Relaxed structures from a DFT study of Be on Al's site at the As core of the perfect 60° dislocation in AlAs (F-43m)

They can include metastable forms and reference structures, such as a clean host or a free molecule. Learned potentials proposed many of the starting structures, and made any amorphous part.

The defect in the dipole's cell (Al287As288Be, charge +1), relaxed in r2SCAN:
576
Lattice="18.933 -19.7561 -0.9002 22.6942 19.7561 0.4501 0 0 16.0645" pbc="T T T"
As 24.822 -0.436 -0.241
As 23.019 -3.712 0.016
Al 18.307 -2.866 0.007
Al 25.329 -2.87 0.01
Al 23.112 -16.09 0.14
Al 23.191 -6.179 0.142
As 16.05 -3.724 0.107
As 20.721 -16.892 0.163
Al 16.146 -16.043 0.248
As 23.237 -13.61 0.205
Al 25.599 -12.82 0.234
As 25.634 -10.315 0.222
Al 20.944 -9.462 0.217
As 20.879 -6.995 0.168
As 27.97 -6.922 0.196
Al 16.243 -6.173 0.235
Al 30.306 -5.991 0.249
As 30.353 -3.425 0.157
As 16.294 -13.587 0.318
Al 18.6 -12.745 0.251
As 18.633 -10.284 0.268
Al 27.965 -9.443 0.269
Al 14.052 -9.45 0.374
As 13.969 -7.009 0.373
Al 11.59 -3.01 0.435
Al 32.894 -2.757 0.442
As 11.124 -0.626 0.395
As 11.768 -10.272 0.507
Al 9.422 -6.306 0.613
As 40.554 -0.438 0.563
Al 35.969 0.447 0.626
As 7.123 -7.045 0.705
As 9.381 -3.904 0.734
As 33.579 -0.36 0.693
Al 5.21 -2.844 0.818
As 36.531 2.868 0.769
Al 8.614 0.315 0.933
Al 32.195 3.951 0.938
Al 34.487 7.066 0.891
As 6.008 -0.485 0.959
Al 1.338 0.419 0.968
As 32.175 6.352 0.992
As 8.963 2.768 1.132
As 29.934 3.114 1.056
Al 29.841 10.295 1.089
Al 27.587 7.08 1.165
As 27.544 9.504 1.184
Al 11.408 3.524 1.306
As 11.362 6.051 1.266
As 25.333 6.185 1.294
Al 13.688 6.963 1.324
As 13.684 9.476 1.257
As 20.688 9.454 1.325
Al 16.03 10.292 1.315
Al 22.995 10.292 1.286
As 16.091 12.777 1.31
As 23.052 12.75 1.309
Al 18.451 13.579 1.341
Al 25.359 13.605 1.256
As 25.57 16.057 1.325
Al 25.464 3.74 1.361
As 18.425 6.164 1.384
Al 20.734 6.992 1.363
As 18.663 16.043 1.394
Al 21.044 16.891 1.389
As 16.27 2.863 1.477
As 23.222 2.857 1.472
Al 18.579 3.701 1.484
As 14.425 -0.482 1.711
As 28.268 -0.367 1.74
Al 16.677 0.418 1.718
Al 23.617 0.419 1.726
As 21.347 -0.439 1.758
As 19.495 -3.709 2.036
Al 21.785 -2.881 1.991
Al 30.258 0.922 2.005
As 26.619 -3.658 2.056
Al 14.898 -2.896 2.115
Al 28.963 -2.765 2.1
As 17.245 -16.9 2.229
Al 19.584 -16.046 2.176
As 19.742 -13.583 2.24
Al 22.075 -12.765 2.211
As 22.116 -10.292 2.218
Al 24.448 -9.48 2.22
As 17.402 -6.996 2.243
As 24.404 -6.996 2.159
Al 19.693 -6.169 2.165
Al 26.727 -6.141 2.182
Al 15.191 -12.72 2.333
As 29.128 -10.324 2.296
Al 17.484 -9.45 2.278
As 31.479 -6.886 2.283
As 15.191 -10.275 2.368
Al 12.84 -6.252 2.423
Al 33.861 -6.131 2.411
As 12.711 -3.832 2.425
Al 10.614 -9.492 2.534
As 34.029 -3.65 2.452
Al 36.466 -2.858 2.498
As 10.567 -7.079 2.601
As 37.044 -0.435 2.606
Al 39.428 0.425 2.562
Al 6.04 -6.213 2.742
Al 32.663 0.701 2.739
As 6.12 -3.779 2.841
Al 8.419 -3.057 2.829
Al 35.526 3.803 2.793
As 33.238 3.069 2.916
As 35.591 6.234 2.878
As 2.409 -0.426 2.984
Al 4.845 0.389 2.958
Al 31.035 7.114 3.019
As 5.299 2.836 3.067
Al 7.725 3.58 3.138
Al 28.783 3.904 3.093
As 30.992 9.524 3.077
As 9.003 -0.684 3.175
As 7.816 6.082 3.165
As 28.746 6.313 3.154
Al 12.51 10.339 3.247
Al 26.412 10.312 3.209
Al 10.173 6.906 3.254
Al 24.18 7.008 3.307
As 17.198 9.455 3.33
As 24.127 9.458 3.288
Al 19.529 10.277 3.334
As 19.595 12.745 3.343
As 26.435 12.75 3.256
Al 21.927 13.584 3.325
Al 24.501 16.911 3.344
As 12.678 2.755 3.369
As 26.616 2.903 3.369
Al 15.008 3.66 3.447
As 14.896 6.143 3.354
As 21.897 6.16 3.374
Al 17.228 6.978 3.38
As 22.15 16.043 3.381
As 19.774 2.86 3.514
Al 22.056 3.704 3.468
Al 13.125 0.308 3.63
Al 20.15 0.414 3.738
Al 27.049 0.491 3.702
As 17.87 -0.432 3.769
As 24.824 -0.437 3.767
As 23.019 -3.716 4.021
Al 18.316 -2.87 4.032
Al 25.328 -2.871 4.021
As 16.061 -3.725 4.143
As 20.688 -16.884 4.18
Al 23.065 -16.053 4.167
Al 16.154 -16.048 4.25
As 23.219 -13.584 4.225
As 25.628 -10.304 4.242
Al 20.946 -9.468 4.225
As 20.879 -7.001 4.173
As 27.97 -6.926 4.211
Al 23.191 -6.183 4.15
As 30.353 -3.427 4.171
As 16.297 -13.59 4.319
Al 18.605 -12.753 4.257
Al 25.581 -12.803 4.262
As 18.635 -10.291 4.273
Al 27.964 -9.448 4.285
Al 16.249 -6.177 4.259
Al 30.306 -5.994 4.264
Al 14.06 -9.477 4.401
As 13.987 -7.045 4.418
As 11.766 -10.272 4.522
Al 11.589 -3.02 4.463
Al 32.896 -2.758 4.452
As 11.085 -0.645 4.488
As 40.478 -0.438 4.562
Al 35.981 0.444 4.624
As 7.127 -7.063 4.727
Al 9.434 -6.346 4.656
As 33.59 -0.362 4.701
As 9.403 -3.954 4.819
As 36.538 2.865 4.774
Al 5.157 -2.851 4.878
Al 34.487 7.065 4.906
Al 1.222 0.441 4.955
Al 32.197 3.946 4.951
As 32.175 6.347 5.003
As 5.798 -0.449 5.06
As 29.936 3.109 5.07
Al 29.84 10.28 5.107
As 8.884 2.747 5.199
Al 27.587 7.075 5.181
As 27.541 9.497 5.201
Al 8.272 0.33 5.267
Al 11.362 3.475 5.334
As 11.341 6.014 5.29
As 25.333 6.183 5.308
Al 13.671 6.941 5.341
As 20.68 9.447 5.341
As 13.674 9.459 5.273
Al 16.02 10.281 5.329
Al 22.987 10.287 5.303
As 23.038 12.745 5.327
As 16.082 12.767 5.323
Al 18.441 13.572 5.35
Al 25.343 13.599 5.279
Al 25.466 3.739 5.375
As 18.415 6.153 5.399
Al 20.725 6.985 5.378
As 18.644 16.038 5.399
As 25.529 16.053 5.357
Al 21.02 16.885 5.382
As 16.251 2.846 5.493
As 23.225 2.855 5.485
Al 18.567 3.688 5.5
Al 16.638 0.398 5.741
Al 23.631 0.419 5.739
As 14.354 -0.497 5.761
As 21.369 -0.444 5.767
As 28.269 -0.368 5.755
As 19.517 -3.719 6.048
Al 21.801 -2.886 6.005
Al 30.265 0.914 6.01
As 26.618 -3.658 6.07
Al 28.964 -2.766 6.114
As 17.234 -16.9 6.248
Al 19.57 -16.042 6.202
Al 22.066 -12.758 6.24
As 22.11 -10.286 6.239
Al 24.441 -9.472 6.239
As 24.4 -6.99 6.174
Al 19.706 -6.178 6.179
Al 26.726 -6.14 6.196
Al 14.9 -2.902 6.151
As 19.734 -13.58 6.261
Al 15.2 -12.745 6.347
As 29.122 -10.331 6.312
Al 17.494 -9.466 6.291
As 17.419 -7.012 6.254
As 31.476 -6.891 6.298
As 15.207 -10.306 6.383
Al 12.839 -6.272 6.45
Al 33.857 -6.135 6.426
As 12.709 -3.843 6.453
As 34.024 -3.653 6.467
Al 36.458 -2.862 6.511
Al 10.619 -9.514 6.56
As 10.569 -7.101 6.647
As 37.023 -0.437 6.624
Al 39.393 0.428 6.582
Al 32.672 0.696 6.749
Al 6.035 -6.231 6.755
Al 35.531 3.79 6.804
As 6.114 -3.795 6.87
Al 8.419 -3.088 6.901
Al 4.548 0.462 6.929
As 33.239 3.065 6.93
As 35.596 6.219 6.887
As 2.205 -0.417 6.983
Al 31.038 7.096 7.034
As 5.237 2.861 7.09
Al 28.784 3.895 7.108
As 30.997 9.502 7.088
Al 7.677 3.599 7.192
As 7.792 6.095 7.195
As 28.746 6.303 7.168
Al 26.408 10.303 7.224
Al 10.158 6.897 7.273
Al 24.179 7.004 7.321
As 17.187 9.445 7.345
As 24.123 9.454 7.303
Al 12.505 10.333 7.262
Al 19.517 10.268 7.348
As 26.427 12.741 7.272
Al 21.9 13.572 7.338
Al 24.412 16.904 7.349
As 12.652 2.741 7.412
As 26.615 2.899 7.384
As 14.884 6.129 7.372
As 21.896 6.157 7.387
Al 17.219 6.968 7.395
As 19.573 12.735 7.357
As 22.086 16.032 7.39
As 8.891 -0.706 7.506
As 19.781 2.857 7.523
Al 15.005 3.648 7.469
Al 22.06 3.703 7.48
Al 20.174 0.413 7.738
Al 27.052 0.488 7.719
As 17.904 -0.442 7.756
As 24.826 -0.438 7.786
Al 13.195 0.343 7.764
As 23.022 -3.715 8.042
Al 18.344 -2.878 8.041
Al 25.332 -2.872 8.039
As 16.098 -3.748 8.142
As 20.673 -16.882 8.211
Al 23.054 -16.051 8.217
Al 20.944 -9.467 8.249
As 20.881 -7 8.196
As 27.969 -6.921 8.225
Al 23.192 -6.181 8.17
As 30.354 -3.425 8.187
Al 16.151 -16.054 8.277
As 16.296 -13.596 8.346
As 23.211 -13.581 8.255
Al 18.602 -12.755 8.283
Al 25.572 -12.79 8.294
As 18.634 -10.293 8.297
As 25.623 -10.294 8.262
Al 27.961 -9.441 8.299
Al 16.268 -6.199 8.269
Al 30.306 -5.991 8.278
Al 14.073 -9.506 8.41
As 14.012 -7.079 8.419
As 11.779 -10.304 8.534
Al 11.588 -3.175 8.526
Al 32.898 -2.757 8.472
As 40.424 -0.439 8.593
As 7.124 -7.104 8.728
Al 9.419 -6.363 8.694
As 11.125 -0.753 8.714
As 33.589 -0.361 8.722
Al 35.983 0.441 8.655
As 36.534 2.863 8.796
As 9.356 -3.966 8.911
Al 5.043 -2.895 8.86
As 5.442 -0.452 8.948
Al 34.492 7.039 8.918
Al 1.141 0.455 9
Al 32.197 3.94 8.968
As 32.175 6.34 9.023
As 29.935 3.105 9.087
Al 29.841 10.246 9.115
As 8.822 2.681 9.219
Al 27.584 7.061 9.194
As 27.537 9.481 9.213
As 11.326 6.005 9.31
As 25.329 6.175 9.323
As 13.668 9.454 9.289
Al 16.016 10.277 9.346
Al 22.979 10.277 9.317
As 23.013 12.733 9.339
As 16.075 12.764 9.34
Al 25.313 13.576 9.288
Al 7.732 0.367 9.389
Al 11.343 3.464 9.384
Al 25.464 3.732 9.39
As 18.421 6.158 9.412
Al 13.665 6.935 9.36
Al 20.729 6.984 9.392
As 20.674 9.444 9.355
Al 18.431 13.568 9.369
As 18.625 16.034 9.42
As 25.439 16.029 9.351
Al 20.992 16.881 9.409
As 16.28 2.855 9.501
As 23.222 2.851 9.5
Al 18.587 3.697 9.509
Al 16.739 0.417 9.735
As 14.498 -0.5 9.752
As 21.362 -0.444 9.788
As 28.268 -0.369 9.773
Al 23.627 0.416 9.756
Al 21.801 -2.884 10.026
Al 30.263 0.913 10.037
As 19.517 -3.717 10.074
As 26.619 -3.657 10.088
Al 14.954 -2.922 10.139
Al 28.965 -2.766 10.132
Al 19.565 -16.044 10.235
As 24.401 -6.986 10.194
Al 19.706 -6.176 10.201
Al 26.727 -6.139 10.213
As 17.231 -16.903 10.277
As 19.732 -13.581 10.286
Al 22.064 -12.757 10.268
As 22.11 -10.285 10.262
As 29.124 -10.313 10.325
Al 17.492 -9.464 10.314
Al 24.44 -9.468 10.261
As 17.418 -7.009 10.281
As 31.478 -6.882 10.314
Al 15.197 -12.74 10.371
As 15.203 -10.299 10.415
Al 33.86 -6.131 10.445
As 12.8 -3.928 10.446
Al 12.876 -6.341 10.459
As 34.026 -3.649 10.489
Al 36.462 -2.86 10.542
Al 10.626 -9.552 10.566
As 10.6 -7.149 10.636
Al 39.405 0.424 10.64
As 37.03 -0.436 10.659
As 6.006 -3.898 10.814
Al 32.67 0.696 10.772
Al 35.529 3.79 10.827
Al 8.22 -3.01 10.925
As 35.595 6.219 10.912
As 2.138 -0.423 11.018
Al 4.454 0.453 10.955
As 33.238 3.065 10.951
As 5.268 2.831 11.114
Al 28.781 3.895 11.125
Al 31.034 7.094 11.053
As 30.993 9.501 11.111
Al 7.744 3.607 11.221
As 7.799 6.106 11.213
As 28.743 6.303 11.186
Al 26.395 10.276 11.235
Al 28.702 13.448 11.194
Al 10.163 6.921 11.29
Al 24.175 6.993 11.337
As 24.11 9.438 11.317
Al 12.51 10.344 11.277
As 26.396 12.705 11.277
As 11.002 -0.646 11.393
As 12.724 2.781 11.415
As 26.613 2.899 11.401
As 14.908 6.155 11.383
As 21.892 6.152 11.404
Al 17.236 6.983 11.408
As 17.195 9.457 11.361
Al 19.522 10.273 11.365
As 19.572 12.738 11.375
Al 21.897 13.57 11.358
As 22.07 16.03 11.414
Al 24.393 16.892 11.375
As 19.78 2.858 11.541
Al 15.044 3.679 11.474
Al 22.059 3.699 11.497
As 7.843 -0.612 11.675
Al 13.23 0.348 11.656
Al 27.049 0.489 11.736
As 17.899 -0.434 11.796
As 24.823 -0.438 11.804
Al 20.172 0.415 11.767
As 23.021 -3.713 12.063
Al 18.338 -2.872 12.066
Al 25.331 -2.871 12.057
As 20.685 -16.882 12.236
Al 23.071 -16.07 12.223
As 20.881 -6.998 12.217
As 27.97 -6.918 12.244
Al 23.192 -6.179 12.19
As 16.088 -3.732 12.178
As 30.354 -3.423 12.206
Al 16.148 -16.05 12.301
As 23.221 -13.594 12.271
Al 18.6 -12.751 12.303
Al 25.58 -12.789 12.309
As 18.635 -10.29 12.317
As 25.626 -10.292 12.28
Al 20.944 -9.464 12.269
Al 27.963 -9.438 12.317
Al 16.262 -6.184 12.292
Al 30.307 -5.989 12.297
Al 11.534 -2.978 12.289
As 16.294 -13.593 12.367
Al 14.067 -9.49 12.445
As 14.006 -7.06 12.473
Al 32.898 -2.757 12.492
As 11.775 -10.293 12.562
Al 9.439 -6.37 12.641
As 40.476 -0.437 12.648
As 7.127 -7.069 12.745
As 9.406 -3.974 12.745
As 33.587 -0.36 12.744
Al 35.98 0.442 12.681
Al 5.022 -3.012 12.836
As 5.592 -0.627 12.788
Be 9.354 0.48 12.841
As 36.532 2.864 12.819
Al 34.49 7.048 12.943
Al 32.195 3.944 12.987
As 32.174 6.344 13.043
Al 1.218 0.443 13.088
As 9.078 2.721 13.14
As 29.932 3.11 13.105
Al 29.841 10.273 13.138
Al 27.586 7.072 13.213
As 27.541 9.494 13.23
As 11.387 6.098 13.314
As 25.332 6.181 13.341
As 13.691 9.492 13.304
Al 22.978 10.268 13.335
Al 25.309 13.544 13.304
Al 11.425 3.593 13.357
Al 25.465 3.737 13.408
As 18.421 6.159 13.43
Al 13.708 6.987 13.373
Al 20.729 6.982 13.41
As 20.673 9.441 13.373
Al 16.035 10.3 13.363
As 23.008 12.72 13.356
As 16.088 12.782 13.359
Al 18.446 13.579 13.392
As 18.645 16.043 13.448
As 25.418 15.985 13.368
As 16.275 2.865 13.521
As 23.223 2.855 13.519
Al 18.585 3.697 13.53
Al 21.019 16.887 13.45
As 14.384 -0.479 13.741
Al 16.659 0.419 13.747
As 21.364 -0.44 13.81
As 28.264 -0.368 13.791
Al 23.628 0.42 13.776
Al 21.799 -2.881 14.045
As 19.513 -3.712 14.094
As 26.618 -3.657 14.107
Al 14.879 -2.895 14.147
Al 28.963 -2.765 14.149
Al 30.257 0.918 14.052
As 24.402 -6.988 14.213
Al 19.703 -6.171 14.219
Al 26.727 -6.139 14.232
As 17.235 -16.897 14.295
Al 19.572 -16.04 14.252
As 19.735 -13.578 14.303
Al 22.069 -12.761 14.278
As 22.113 -10.288 14.277
As 29.131 -10.308 14.343
Al 17.49 -9.456 14.331
Al 24.443 -9.47 14.278
As 17.416 -7.002 14.299
As 31.481 -6.877 14.332
Al 15.195 -12.735 14.39
As 15.203 -10.295 14.435
Al 12.812 -6.186 14.444
As 12.642 -3.732 14.379
Al 33.864 -6.127 14.464
As 34.031 -3.646 14.508
Al 10.621 -9.5 14.583
As 10.569 -7.085 14.648
Al 36.468 -2.857 14.563
As 37.036 -0.432 14.681
Al 39.414 0.426 14.663
Al 6.059 -6.19 14.773
As 6.167 -3.747 14.827
Al 8.485 -2.983 14.767
As 9.292 -0.629 14.79
Al 32.663 0.699 14.788
Al 35.526 3.795 14.845
As 35.593 6.224 14.932
As 2.453 -0.437 15.003
Al 4.925 0.38 15.012
As 33.235 3.067 14.968
As 5.357 2.826 15.083
Al 7.819 3.555 15.125
Al 28.782 3.903 15.143
Al 31.036 7.111 15.07
As 30.996 9.522 15.129
As 7.834 6.071 15.195
As 28.746 6.312 15.204
Al 10.181 6.928 15.298
As 24.132 9.46 15.334
Al 26.418 10.316 15.255
Al 12.516 10.35 15.296
As 26.45 12.757 15.295
As 12.711 2.791 15.408
As 26.614 2.903 15.419
As 14.911 6.16 15.402
As 21.899 6.161 15.422
Al 17.239 6.987 15.429
Al 24.183 7.01 15.355
As 17.202 9.462 15.378
Al 19.531 10.279 15.384
As 19.591 12.746 15.394
Al 21.92 13.58 15.38
As 22.132 16.041 15.439
Al 24.477 16.907 15.411
Al 15.032 3.68 15.496
Al 22.059 3.705 15.516
As 19.779 2.863 15.562
Al 13.184 0.354 15.703
As 17.87 -0.427 15.798
Al 20.151 0.416 15.776
Al 27.048 0.492 15.754
